Computed values

Q: What does r2SCAN+rVV10 give for the reaction O-SiH(NMe2)2* + H2O → O-SiH(NMe2)(OH)* + HNMe2 (co-reactant's ligand exchange; following O-H* + SiH(NMe2)3 → O-SiH(NMe2)2* + HNMe2; the grafted Si is bonded to one O of the surface) on α-cristobalite SiO$_{2}$(101) terminated by 4.9 non-geminal single silanol groups per nm² (1.63 nm² supercell)?
A: The Bader partial charge of the reacting silicon atom at the transition state is 3.15 e and the Bader partial charge of the reacting nitrogen atom at the transition state is -1.42 e.